Calculations on a surface Hf atom (bonded to 6 O, and to O of the adsorbate; 3.1 Å below the adsorbate-free surface's top heavy atom) beside the adsorbed product of the step O-H* + AlMe2(OiPr) → O-AlMe(OiPr)* + CH4 on non-crystalline HfO₂ carrying 6.7 OH per nm² of surface (coverage 0.84 per nm²) with PBEsol ΔSCF on r2SCAN+rVV10 geometries (remark: its lab check passed, but had no case like this; one small patch, and a learned potential made the glass; its calibration, in a metal, may not carry over; the product may have lower forms; less sure for a transition metal in a compound) yield a Hf 4f7/2 binding energy (referenced to the vacuum level of the adsorbate-free surface, calibrated to one measured line) of 20.70 eV.